Simulation summary

| Crystal | Space group | Case | Functional | Remark | Result |
|---|---|---|---|---|---|
| Ru2IrSi3 | P4/mmm, #123 | (110) face, 10.4 Å slab | HSEsol | - | D(E) averaged from about 0.2 eV below to about 0.2 eV above E_F 0.217 states/eV per atom |
| HfTaCN | P3m1, #156 | (11-20) face, 6.2 Å slab | r²SCAN+D3(BJ) | - | D(E) averaged from about 0.2 eV below to about 0.2 eV above E_F 0.496 states/eV per atom |
| Hf2MnB2 | P4/mbm, #127 | (101) face, 8.7 Å slab | HSE06 hybrid DFT | - | D(E) averaged from about 0.2 eV below to about 0.2 eV above E_F 0.274 states/eV per atom; spin polarisation near the Fermi level -1.95 %; maximum spin magnetic moment on a single atom 3.878 μ_B |
| CaPtCuGa2 | I-4m2, #119 | (100) face, 4.1 Å slab | r2SCAN meta-GGA | doubtful | D(E) averaged from about 0.2 eV below to about 0.2 eV above E_F 0.492 states/eV per atom |
| OsOF3 | Cmcm | sheet, 2 layers | HSE06+D3(BJ) | doubtful | D(E) averaged from about 0.2 eV below to about 0.2 eV above E_F 0.117 states/eV per atom |
| Hf2Nb2CN2 | Imm2, #44 | - | DFT (PBEsol) | - | D(E) averaged from about 0.2 eV below to about 0.2 eV above E_F 0.375 states/eV per atom |
| BaFeSi3 | - | (100)-oriented film, thickness t ≈ 8 Å (ordered-cell indices), Ni substitution at the outermost Fe sites | HSE06 hybrid DFT | - | D(E) averaged from about 0.2 eV below to about 0.2 eV above E_F 0.378 states/eV per atom |
| HfZrN2 | Pmmn, #59 | (010) face, 6.8 Å slab | r2SCAN meta-GGA | - | D(E) averaged from about 0.2 eV below to about 0.2 eV above E_F 0.324 states/eV per atom |
| TaNb2Mo3 | Amm2, #38 | (010) face, 9.6 Å slab | MS-B86bl | - | D(E) averaged from about 0.2 eV below to about 0.2 eV above E_F 1.020 states/eV per atom |
| TaMoAs2 | P-3m1, #164 | (10-10) face, 11.5 Å slab | r²SCAN+SOC | - | D(E) averaged from about 0.2 eV below to about 0.2 eV above E_F 0.516 states/eV per atom |
| Sr2Ag | C2/m | (110) surface, 12.0 Å film | DFT (PBEsol) | - | D(E) averaged from about 0.2 eV below to about 0.2 eV above E_F 0.802 states/eV per atom |
| ZrTiSn | - | (001)-oriented film, thickness t ≈ 8 Å (ordered-cell indices), Ga substitution at the outermost Sn sites | DFT-LDA | - | D(E) averaged from about 0.2 eV below to about 0.2 eV above E_F 1.784 states/eV per atom; maximum spin magnetic moment on a single atom 0.000 μ_B |
| TaPd2 | - | (001)-oriented film, ~12 Å thick, outermost Pd replaced by Pt | TM | - | D(E) averaged from about 0.2 eV below to about 0.2 eV above E_F 0.739 states/eV per atom |
| TaNb2Mo5 | I4/mmm, #139 | (100) face, 6.7 Å slab | HSE06 hybrid DFT | - | D(E) averaged from about 0.2 eV below to about 0.2 eV above E_F 0.891 states/eV per atom |
| WMo2Ge6 | Fmmm, #69 | (001) face, 14.0 Å slab | r²SCAN+rVV10 | - | D(E) averaged from about 0.2 eV below to about 0.2 eV above E_F 0.557 states/eV per atom |
| LaTi2Ga4 | I4/mmm, #139 | (100) face, 3.4 Å slab | r²SCAN+SOC | - | D(E) averaged from about 0.2 eV below to about 0.2 eV above E_F 1.509 states/eV per atom |
| WRh | P4/mmm | - | MS-PBEl | - | D(E) averaged from about 0.2 eV below to about 0.2 eV above E_F 0.468 states/eV per atom; average band velocity magnitude at E_F 7.440 10⁵ m/s |
| LaPdBi2 | - | (101)-oriented film, thickness t ≈ 8 Å (ordered-cell indices), As substitution at the outermost Bi sites | r2SCAN meta-GGA | doubtful | D(E) averaged from about 0.2 eV below to about 0.2 eV above E_F 0.340 states/eV per atom |
| Hf2Mn3Fe | P63/mmc, #194 | (10-10) face, 4.2 Å slab | DFT (PBEsol) | - | D(E) averaged from about 0.2 eV below to about 0.2 eV above E_F 1.177 states/eV per atom; spin polarisation near the Fermi level 10.85 %; maximum spin magnetic moment on a single atom 3.099 μ_B |
| Ta5Nb3 | P4/mmm, #123 | - | HSE06 hybrid DFT | - | D(E) averaged from about 0.2 eV below to about 0.2 eV above E_F 1.230 states/eV per atom |
| Mo2CoNi | I4/mmm | (100) surface, 3.7 Å film | SCAN+rVV10 | doubtful | D(E) averaged from about 0.2 eV below to about 0.2 eV above E_F 0.967 states/eV per atom |
| TiFeCoSn | F-43m | (110) surface, 6.3 Å film | r²SCAN+rVV10 | doubtful | D(E) averaged from about 0.2 eV below to about 0.2 eV above E_F 0.706 states/eV per atom; spin polarisation near the Fermi level -23.15 %; maximum spin magnetic moment on a single atom 2.873 μ_B |
| Mg6Pt2Ag | P-3m1, #164 | (10-10) face, 4.0 Å slab | r2SCAN meta-GGA | doubtful | D(E) averaged from about 0.2 eV below to about 0.2 eV above E_F 0.386 states/eV per atom |
| Pd2AsTe | P-6m2, #187 | (11-20) face, 6.0 Å slab | HSE06 hybrid DFT | - | D(E) averaged from about 0.2 eV below to about 0.2 eV above E_F 0.375 states/eV per atom |
| ScZnIn2 | - | (001)-oriented film, approximately 7 Å in thickness, {0001}-oriented in the parent hexagonal frame, gallium in place of the outermost indium | WC | - | D(E) averaged from about 0.2 eV below to about 0.2 eV above E_F 0.616 states/eV per atom |
| Ta4Au | - | (001)-oriented film, t_film ≈ 11 Å, surface ∥ parent {110}_cubic, outermost Ta → V | DFT (PBEsol) | - | D(E) averaged from about 0.2 eV below to about 0.2 eV above E_F 1.431 states/eV per atom |
| Y5Ru4Ni | P4/mmm, #123 | (101) face, 9.9 Å slab | DFT-LDA | - | D(E) averaged from about 0.2 eV below to about 0.2 eV above E_F 0.820 states/eV per atom |
| Zr2PtSi2 | Immm, #71 | (100) face, 5.7 Å slab | r²SCAN+SOC | - | D(E) averaged from about 0.2 eV below to about 0.2 eV above E_F 0.665 states/eV per atom |
| TaNbN | P-3m1, #164 | - | r2SCAN meta-GGA | - | D(E) averaged from about 0.2 eV below to about 0.2 eV above E_F 0.428 states/eV per atom |
| MgYAu2 | P4/mmm | (110) surface, 7.2 Å film | r2SCAN meta-GGA | - | D(E) averaged from about 0.2 eV below to about 0.2 eV above E_F 0.558 states/eV per atom |
| SrAg5In | I-4m2, #119 | (100) face, 10.8 Å slab | r2SCAN meta-GGA | doubtful | D(E) averaged from about 0.2 eV below to about 0.2 eV above E_F 0.310 states/eV per atom |
| RhPdZnGa | F-43m, #216 | (110) face, 17.0 Å slab | r2SCAN meta-GGA | - | D(E) averaged from about 0.2 eV below to about 0.2 eV above E_F 0.373 states/eV per atom |